First-principles data

Compound	Case	Functional	Remark	Average ICOHP of the Cl-Ge bonds for added Cl coordinated to 1 Ge [eV]	Mean ICOBI per Cl–Ge bond, added Cl with 1 Ge neighbors
initially bare Ge(100), with buckled dimers (p(2×2)), after adsorbing 4.7 HCl per nm²	1.28 nm² cell	r2SCAN+rVV10	a rebuilt layer, which a real surface needn't reach; from a provisional projection	-6.26	0.87